Simulation summary

* Si–O–Si(CH2)(O) dimer terminated by F at both ends, at a strain of +2%: VASP (PBE, half hole) O 1s binding energy shift -0.42 eV, ΔE_B(Si 2p) of the right atom 3.09 eV
* HO-Si-NH-Si(O)-NH2 dimer structure at ε = −1%: VASP (PBE, half hole) O 1s binding energy shift -0.29 eV, N 1s binding energy shift 0.14 eV, left-atom Si 2p core level shift 1.38 eV, ΔE_B(Si 2p) of the right atom 1.70 eV
* H3CO–Si–O–Si–Cl surface dimer under +1.5% strain: VASP (PBE, half hole) O 1s binding energy shift -0.31 eV, ΔE_B(Si 2p) of the right atom 1.67 eV
* HS–Si(O)–O–Si–H dimers at +1% strain: VASP (PBE, initial state) O 1s binding energy shift -0.28 eV, left-atom Si 2p core level shift 0.91 eV, ΔE_B(Si 2p) of the right atom 0.36 eV